Calculated properties

hexagonal W3ReS8 (P-6m2, hexagonal), at 1.5 GPa by r²SCAN -> density of electronic states g(E) within roughly 0.4 eV on either side of the Fermi level 0.249 states/eV per atom